First-principles data

Within r2SCAN, Ir₂Ni (P-3m1) (remark: without LO-TO splitting) is found to have a highest zone-center phonon frequency of 264 cm⁻¹.
Within PET-MAD-S 1.6 (machine-learned potential), Sr₄S₂BrCl₃ (Cm) (remark: without LO-TO splitting) is found to have a highest zone-center phonon frequency of 239 cm⁻¹.